DFT (LDA) gives a Nb(Sn) center (site 1 of 4) in ordered SnS1.25Se0.75 (No. 6) (12.5% Nb substitution) (remark: doubtful) a net spin magnetic moment per cell of 0.001 μ_B and a largest local magnetic moment (spin contribution) of 0.000 μ_B.